DFT results

We ran DD-RSH-CAM on Ti on Zr's site in ZrO2 [Pca21] (remark: this method missed its lab check) and found that its lowest stable charge is -2 e.
When the second transition state in the aqueous cleavage of the Si-N bond of Si(NHSiH3)2F-NHSiH3 (a cluster model of silicon nitride) by HO2⁻ (keeping its O-O bond) (3 further explicit waters, etchant at 1 mol/L, associative path; at this point: H transfer) is calculated with ωB97M-V/SMD//B3LYP-D4, the Si-N Wiberg bond order (bond to the leaving group) is 0.55, the intrinsic atomic orbital charge on the central Si is 1.78 e and the intrinsic atomic orbital charge on the leaving N is -1.05 e.
When one impact of a neutral 25 eV Ar atom on restructured amorphous Si3N4 with fluorine and NH (target at 0 K, bombarded at normal incidence, line of incidence 0.33 Å from H (1.0 Å below the surface) and 0.78 Å from N (1.8 Å below), depth zero at the highest host atom, negative on the vacuum side) is calculated with r2SCAN molecular dynamics (remark: the total energy wasn't well conserved; one trajectory, not a mean; a learned potential made the glass), the kinetic energy of the projectile (at 1.2 fs) is 25.04 eV, the kinetic energy of the projectile (at 7.1 fs) is 24.96 eV, the kinetic energy of the projectile (at 13 fs) is 23.89 eV, the kinetic energy of the projectile (at 19.1 fs) is 18.77 eV, the kinetic energy of the projectile (at 23.4 fs) is 13.32 eV and the kinetic energy of the projectile (at 26.9 fs) is 9.79 eV.
We ran optB88-vdW//rev-vdW-DF2 on the elementary step SiH2I2* + * → SiH2I* + I* on tetragonal WSi2(112) with Si termination (remark: not checked against measurements) and found that its reaction energy (each species adsorbed separately) is -1.41 eV.
We ran HSE06 on a native Si interstitial in quartz (SiO2) [P3_221, no. 154] (total magnetic moment 0 μB for q = +2 and 1 μB for q = +1, metastable configuration at q = +1) (remark: one vibration describes it poorly; such barriers missed their lab check, and real ones can be far lower) and found that its Marcus capture barrier (electron capture at charge +2) is 0.29 eV.
When the reaction Ru(EtCp)(NC4H4) → RuC11H13N(H)* (in which the surface's O-H bond parts, with what it took from the surface in brackets; Ru(EtCp)(NC4H4) = (ethylcyclopentadienyl)(pyrrolyl)ruthenium) on amorphous WO3 with 4.1 × 10¹⁴ OH/cm² (model of W native oxide) (in-plane cell area 1.46 nm², pressure of the gas 10 Pa) is calculated with transition-state theory on rev-vdW-DF2//r2SCAN+rVV10 (remark: this method missed its lab check on sticking probabilities; no saddle was found; one patch of a glass that a learned potential made; the product can fall back, so it assumes a further step that takes 1 s), the log10 of the net rate per site in s⁻¹, ignoring competing reactions (150 °C) is 1.0, the log10 of the net rate per site in s⁻¹, ignoring competing reactions (250 °C) is -2.0, the log10 of the net rate per site in s⁻¹, ignoring competing reactions (350 °C) is -4.0 and the log10 of the net rate per site in s⁻¹, ignoring competing reactions (450 °C) is -5.4.
When an In atom (bonded to 6 O; 3.84 Å from the defect) at an O vacancy (charge 0; the missing O was bonded to 3 In; nearest metals In at 1.8 Å, In at 1.9 Å, In at 2.5 Å, In at 3.2 Å and Zn at 3.5 Å) in amorphous In-Ga-Zn-O (In:Ga:Zn = 2:1:2) is calculated with r2SCAN (remark: such values missed their lab check, which had only other elements; a learned potential made the glass), the quadrupole coupling C_Q of ¹¹⁵In is -296 MHz and the field-gradient asymmetry η is 0.74.
When bis(ethylbenzene)molybdenum adsorbed on a full inhibitor layer of butanethiol (bound by BuSH → C4H9S* + ½ H2; 5.9 per nm²), less one molecule per cell, on bare Mo(110) (1.54 nm² cell, gas at 10 Pa) is calculated with transition-state theory on r2SCAN+rVV10 (remark: not checked against measurements; a structure isn't fully relaxed; with estimated vibrations), the log10 of the equilibrium fractional coverage by the intact molecule, ignoring reactions (250 °C) is -9.2.
When a surface Si atom (bonded to 4 Ni and Si, and to O of the adsorbate; 0.2 Å above the adsorbate-free surface's top heavy atom) beside intact adsorbed N2O on clean NiSi(010) (Pnma setting, b the shortest axis) (at a coverage of 0.89/nm²) is calculated with r2SCAN ΔSCF on r2SCAN+rVV10 geometries (remark: its lab check passed, but had no case like this; the thin slab distorts; the surface is metastable, as it has a lower form; at best metastable, as a reacted form is lower; a bond of the surface opens), the core-level Si 2p3/2 binding energy (from the Fermi level, calibrated to one measured line) is 99.78 eV, the core-level Si 2p3/2 binding-energy shift (relative to the substrate's own line) is 0.21 eV, the initial-state part of the Si 2p3/2 shift (relative to the substrate's own line) is 0.11 eV and the final-state (screening) part of the Si 2p3/2 shift (relative to the substrate's own line) is 0.10 eV.
When the InBr + I⁻ channel of DEA to gaseous InBrI is calculated with CCSD(T)//ωB97X-D3(BJ) (remark: not checked against measurements), the thermochemical threshold energy at 0 K is -2.15 eV.
We ran PBE0-D3(BJ) on r2SCAN+rVV10 geometries on the reaction Si-N + HF → Si-F + H-N of one molecule with one Si-N bond in Hf2Si2O5N2 in non-crystalline form (at one 1.68 Å bond picked as typical, with the attacked Si bonded to 3 O and 1 N, and the leaving N to 2 Si and 1 Hf at angles of 117° and 121° to the bond) (remark: the same calculation in r2SCAN+rVV10 missed its lab check on reaction energies; a learned potential made the glass; other bonds change too; the search is unsure in glasses with a metal; the molecule splits at another bond first) and found that its reaction energy (from the free gas and the empty glass, negative if favourable) is -0.54 eV.
We ran RPBE//r2SCAN+rVV10 on the reaction Y* + 3 F* + CH3OH(g) → Y vacancy + YF2(OCH3)(g) + HF(g) at a top Y atom (originally bonded to 8 F) on YF3 (010) surface (lateral cell area of 1.66 nm²) (remark: r2SCAN+rVV10 missed its lab check on which materials etch) and found that its overall reaction energy per atom removed is 4.10 eV.
We ran r2SCAN with HSE06 band edges on Ni incorporated on the Mg sublattice in MgO (remark: this method missed its lab check on levels) and found that its zero phonon line (electron capture at charge +1) is 5.03 eV, its relaxation energy (electron capture at charge +1) is 1.32 eV, its mean phonon energy (electron capture at charge +1) is 71 meV, its lower bound on the Huang Rhys factor (electron capture at charge +1) is 18.5, its classical barrier to nonradiative capture (electron capture at charge +1) is 2.62 eV and its emission width at 300 K (electron capture at charge +1) is 0.77 eV.
We ran transition-state theory on HSE06//r2SCAN+rVV10 with r2SCAN+rVV10's prefactor on a single Co adatom on bare GaN(10-10) (remark: the same calculation in r2SCAN+rVV10 missed its lab check on barriers; functionals disagree on its spin) and found that its rate per path of hopping in the second easiest direction (25 °C) is 5.7e-12 s⁻¹, its rate per path of hopping in the second easiest direction (100 °C) is 3.7e-07 s⁻¹, its rate per path of hopping in the second easiest direction (250 °C) is 0.11 s⁻¹ and its rate per path of hopping in the second easiest direction (400 °C) is 120 s⁻¹.
We ran transition-state theory with Eckart tunneling on ωB97M-V//ωB97X-D3(BJ) on the gas-phase ligand exchange Ti(N(CH3)2)4 + Si2H6 → TiH(N(CH3)2)3 + CH3N(CH3)SiH2SiH3 (remark: not checked against measurements) and found that its log10 of the rate constant in cm³ molecule⁻¹ s⁻¹ (100 °C, high-pressure limit) is -22.5, its log10 of the rate constant in cm³ molecule⁻¹ s⁻¹ (200 °C, high-pressure limit) is -21.0, its log10 of the rate constant in cm³ molecule⁻¹ s⁻¹ (300 °C, high-pressure limit) is -20.0 and its log10 of the rate constant in cm³ molecule⁻¹ s⁻¹ (400 °C, high-pressure limit) is -19.3.
We ran B2GP-PLYP-D3(BJ)//ωB97X-D3(BJ) on dissociative electron ionisation of an isolated IrF2Cl molecule into IrFCl⁺, atomic fluorine and 2 outgoing electrons (remark: not checked against measurements) and found that its thermochemical threshold energy at 0 K is 13.43 eV.